Sc3Sb2 (P4/nmm), wavelength: 633, thickness: 10
functional: r2SCAN+rVV10, from the optical spectrum
free-carrier plasma energy: 2.63 eV